First-principles data

r2SCAN gives the (111) B2 MgAg surface in Pm-3m, no. 221 a work function of 3.8 eV.
r2SCAN predicts that the (10-14) hexagonal ScCrC2 surface in P6_3/mmc, no. 194 has a work function of 3.4 eV.
r2SCAN predicts that the (112) surface of Nb3B4 in Immm has a work function of 4.3 eV. Measurements on Nb3B4 (Immm) find a work function of 3.89 eV (298 K).
r2SCAN predicts that the (01-18) rhombohedral Sc8ZrN6 surface in R-3, no. 148 has a work function of 3.4 eV.
r2SCAN predicts that the (021) surface of ε-Ag3Sn in Pmmn has a work function of 4.3 eV.
r2SCAN predicts that the (0001) trigonal Zr2Te3 surface in P-31c, no. 163 has a work function of 3.5 eV.
r2SCAN predicts that the (331) cubic UMn surface in Fd-3m, no. 227 has a work function of 4.0 eV.
r2SCAN predicts that the (110) cubic CaPd3O4 surface in Pm-3n, no. 223 has a work function of 4.3 eV.
r2SCAN predicts that the (113) tetragonal LaRhIn5 surface in P4/mmm, no. 123 has a work function of 3.8 eV.
PBEsol gives the (11-20) surface of sudburyite (PdSb) a work function of 4.7 eV.
r2SCAN+rVV10 predicts that the (11-21) hexagonal BaAu5 surface in P6/mmm, no. 191 has a work function of 3.8 eV.
r2SCAN gives the (110) AuCu3-type YIn3 surface in Pm-3m, no. 221 a work function of 3.9 eV.
r2SCAN predicts that the (01-18) surface of Sc3GeTe2 in R-3m has a work function of 3.6 eV.
r2SCAN predicts that the (111) surface of Zr3In in Pm-3m has a work function of 4.1 eV.
r2SCAN gives the (111) surface of Sm2AlS in Cmcm a work function of 3.2 eV.
r2SCAN predicts that the (20-3) surface of Pt3Si4 in C2/m has a work function of 4.8 eV.
r2SCAN predicts that the (001) body-centered tetragonal In surface has a work function of 4.0 eV. In the lab, In (I4/mmm) shows a work function of 4.2 eV (clean surface in vacuum).
r2SCAN predicts that the (11-20) hexagonal ErFe6Ge6 surface in P6/mmm, no. 191 has a work function of 4.0 eV.
r2SCAN predicts that the (0001) surface of Hf5Ge3 in P63/mcm has a work function of 3.5 eV.
r2SCAN predicts that the (111) cubic MgZr3N surface in Pm-3m, no. 221 has a work function of 4.2 eV.
r2SCAN gives the (310) beta-Mn-type Mo3Re2C surface a work function of 4.7 eV.
r2SCAN gives the (311) monoclinic Zr5N2 surface in C2/c, no. 15 a work function of 3.3 eV.
r2SCAN gives the (111) tetragonal CaCu4P2 surface in P4_2/mnm, no. 136 a work function of 3.5 eV.
PBEsol gives the (110) surface of Heusler Ni2MnSb in Fm-3m a work function of 4.5 eV.
r2SCAN predicts that the (001) surface of Ni2Pd3 in C2/c has a work function of 4.8 eV.
r2SCAN predicts that the (30-31) hexagonal YMgCd surface in P-62m, no. 189 has a work function of 3.5 eV.
r2SCAN predicts that the (111) surface of PtGe2 in Fm-3m has a work function of 4.4 eV.
r2SCAN predicts that the (01-15) surface of Sc4BSe3 in R-3m has a work function of 3.0 eV.
r2SCAN predicts that the (60-1) monoclinic Li2Y4InGe4 surface in C2/m, no. 12 has a work function of 3.5 eV.
r2SCAN gives the (001) tetragonal La2MgIn8 surface in P4/mmm, no. 123 a work function of 3.7 eV.
r2SCAN predicts that the (30-1) monoclinic Fe5B2 surface in C2/c, no. 15 has a work function of 4.4 eV.
r2SCAN predicts that the (041) orthorhombic Au4Pb3 surface in Cmcm, no. 63 has a work function of 4.2 eV.